Simulation summary

r2SCAN+rVV10 run on porous organosilicate glass (SiCOH) with a CH3:Si ratio of 2:3 (Si₂₇C₁₈O₄₅H₅₄ model), reaction Si-CH3 + H2 → Si-H + CH4 of one molecule with one Si-CH3 bond, at one 1.84 Å bond picked for a low transition state, with the attacked Si bonded to 3 O and 1 C, and the leaving C to 3 H and 1 Si at angles of 109°, 111° and 112° to the bond, before the molecule comes (remark: the glass is a bond-switching model) finished: net atomic charge on the attacked Si (Bader) = 3.15 e, atoms-in-molecules (AIM) net charge of the leaving carbon = -0.78 e
r2SCAN+rVV10 run on hydrogenated amorphous silicon carbon nitride (SiCN:H) with 39 at.% H (model composition Si₃₆N₂₂C₂₈H₅₄), reaction Si-C + HF → Si-F + H-C of one molecule with one Si-C bond, at one 1.91 Å bond picked as typical, with the attacked Si bonded to 1 N and 3 C, and the leaving C to 4 Si at angles of 99°, 102° and 108° to the bond, with the molecule beside it, before it reacts (remark: the glass is a bond-switching model) finished: net atomic charge on the attacked Si (Bader) = 2.84 e, atoms-in-molecules (AIM) net charge of the leaving carbon = -2.73 e, net Bader charge on the reacting molecule's F = -0.80 e, partial charge (Bader) on the transferred H = 0.71 e
r2SCAN+rVV10 run on amorphous SiOCN with 11 at.% H (Si₄₀O₄₀N₁₈C₁₀H₁₄ model), reaction Si-C + NH3 → Si-NH2 + H-C of one molecule with one Si-C bond, pre-reaction complex at one representative 1.84 Å Si–C bond, attacked Si coordinated by 1 O and 3 C, leaving C by 2 H and 2 Si at 105°, 109° and 114° to that bond (remark: the glass is a bond-switching model; other bonds change too) finished: net atomic charge on the attacked Si (Bader) = 2.87 e, atoms-in-molecules (AIM) net charge of the leaving carbon = -1.47 e, net Bader charge on the reacting molecule's N = -1.32 e, partial charge (Bader) on the transferred H = 0.46 e
r2SCAN+rVV10 run on a-SiO₂, reaction Si-O + HBr → Si-Br + H-O of one molecule with one Si-O bond, TS for attack on Si with 4 O ligands, at one bond of length 1.63 Å selected for a low transition state, leaving O attached to 2 Si at 122° relative to the bond (remark: a learned potential made the glass) finished: net atomic charge on the attacked Si (Bader) = 3.10 e, atoms-in-molecules (AIM) net charge of the leaving oxygen = -1.46 e, net Bader charge on the reacting molecule's Br = -0.66 e, partial charge (Bader) on the transferred H = 0.66 e
r2SCAN+rVV10 run on hydrogenated amorphous silicon carbide (SiC:H) with 42% H (modelled as Si40C44H60), reaction Si-Si + H2 → Si-H + H-Si of one molecule with one Si-Si bond, at one 2.28 Å bond picked as typical, with the attacked Si bonded to 2 C and 2 Si, and the leaving Si to 3 C and 1 Si at angles of 103°, 112° and 117° to the bond, with the molecule beside it, before it reacts (remark: the glass is a bond-switching model) finished: net atomic charge on the attacked Si (Bader) = 1.58 e, atoms-in-molecules (AIM) net charge of the leaving silicon = 1.86 e, QTAIM charge of the molecule's attacking H atom = -0.02 e, partial charge (Bader) on the transferred H = 0.00 e
r2SCAN+rVV10 run on amorphous carbon-doped silicon oxide (SiCOH) with a methyl/Si molar ratio of unity (represented by Si₂₂C₂₂O₃₃H₆₆), reaction Si-O + H2 → Si-H + H-O of one molecule with one Si-O bond, at the transition state for one 1.63 Å bond selected for low TS energy, attacked Si coordinated to 3 O and 1 C, leaving O to 2 Si at 132° to that bond (remark: the glass is a bond-switching model) finished: net atomic charge on the attacked Si (Bader) = 3.08 e, atoms-in-molecules (AIM) net charge of the leaving oxygen = -1.55 e, QTAIM charge of the molecule's attacking H atom = -0.62 e, partial charge (Bader) on the transferred H = 0.59 e